Calculated properties

W4B3C3 (C2/m, #12), superlattice, 2/2 stacking by r2SCAN => average bond length from B to its 2 closest atoms 1.849 Å, average bond length from C to its 2 closest atoms 1.802 Å